a-InGaZnO4 (low density, 5.53 g/cc), In atom (bonded to 5 O; to 6 O without the defect; 2.58 Å from the defect) at an O vacancy holding one H (charge -1; as H on metal; the missing O was bonded to 3 In and 1 Ga; nearest metals Ga at 1.9 Å, In at 2.6 Å, In at 2.7 Å, In at 3.1 Å and Ga at 3.2 Å) / LAK on r2SCAN geometries (remark: such values missed their lab check, which had only other elements; a learned potential made the glass; metals trap two of the electrons, and in HSE06 such forms are almost never as stable as charge +1; includes a lasting rearrangement of the glass) / QCC C_Q for In-115 237 MHz